[r²SCAN molecular dynamics] initially bare TiN(100), then modified (N replaced by 2 O: 2.8 per nm²), recoil ejection of TiO from the surface, kick along the outward normal to the group TiO as a whole, which has 3 Ti-N and 2 Ti-O bonds to the surface and whose Ti lies 1.64 Å below the highest atom, 0.71 nm² cell at 0 K, one trajectory after a recoil of 6.981 eV: normal translational energy of TiO at t = 13.03 fs = 5.89 eV, normal translational energy of TiO at t = 24.05 fs = 4.42 eV, normal translational energy of TiO at t = 40.03 fs = 2.71 eV, normal translational energy of TiO at t = 59.68 fs = 1.57 eV, normal translational energy of TiO at t = 84.94 fs = 1.02 eV, normal translational energy of TiO at t = 115.82 fs = 0.73 eV